First-principles data

Within r2SCAN+rVV10, the reaction O-[C3H9Si]* + ZrCl4 → O-ZrCl3* + [C3H9Si]Cl at a full inhibitor layer of (dimethylamino)trimethylsilane (bound by SiMe3(NMe2) + H* → SiC3H9* + C2H7N; 2.8 per nm²), less one molecule per cell, on OH-terminated amorphous SiO2 (4.1 OH nm⁻²) (lateral cell area: 1.45 nm²) (remark: one patch of a glass that a learned potential made; the slab has a lower form) is found to have a Bader charge of the reacting O atom at the transition state of -1.57 e, a Bader charge of the reacting Si atom at the transition state of 2.84 e, a Bader charge of the reacting Zr atom at the transition state of 2.51 e and a Bader charge of the reacting Cl atom at the transition state of -0.65 e.